Computed values

With DFT-r2SCAN, we obtain for AgIn3Sn2S8 (R3m) a Re(ε) at 633 nm of 9.0 and an imaginary dielectric function ε_2(633 nm) of 2.4.
Calculations on BaO3Sn2 (C2/c, no. 15) with DFT-r2SCAN yield an energy offset between the first and second valence bands of 1.14 eV.
With r²SCAN+rVV10, we obtain for Bi2SnY4 (I-42d, no. 122) a ħω_p of 1.70 eV, an RMS Fermi velocity of 2.86 ×10⁵ m/s, an interconnect figure of merit ρλ of 52.9 ×10⁻¹⁶ Ω m², a plasma frequency along the direction where it is lowest of 1.67 eV, a ħω_p (max) of 1.71 eV and a resistivity × MFP along the best axis of 52.8 ×10⁻¹⁶ Ω m².
Calculations on Cs2O12Pu3Sr (P-1, no. 2) with r²SCAN+U yield a convex hull distance ΔE_hull of 6 meV atom⁻¹ and a volumetric mass density of 6.78 g/cm3.
Calculations on TiTaSn4 (I4/mcm) with DFT-r2SCAN yield an Im ε_inter at ħω = 0.5 eV of 45, an Im ε_inter at ħω = 0.75 eV of 48, an Im ε_inter at ħω = 1 eV of 39, an Im ε_inter at ħω = 1.25 eV of 28, an Im ε_inter at ħω = 1.5 eV of 24 and an Im ε_inter at ħω = 2 eV of 18.
With DFT-r2SCAN, we obtain for MgMn2Pt3 (P4/mmm, no. 123) a distance between the nearest manganese and platinum atoms of 2.70 Å and a distance between the nearest magnesium and platinum atoms of 2.75 Å.
Calculations on Co3Ni4Pt2 (C2/m) with DFT-r2SCAN yield a 3d-projected electron count per Co site in the occupied bands of 7.7, an occupied Co 3d band center relative to the Fermi level of -2.78 eV, a 3d-projected electron count per Ni site in the occupied bands of 8.8, an occupied Ni 3d band center relative to the Fermi level of -2.28 eV, a 5d-projected electron count per Pt site in the occupied bands of 9.0 and an occupied Pt 5d band center relative to the Fermi level of -4.15 eV.
Calculations on RbAg(SO4)2 (C2/m) with DFT-r2SCAN yield a distance between the nearest sulfur and oxygen atoms of 1.44 Å, a distance between the nearest silver and oxygen atoms of 2.03 Å and a distance between the nearest rubidium and oxygen atoms of 2.92 Å.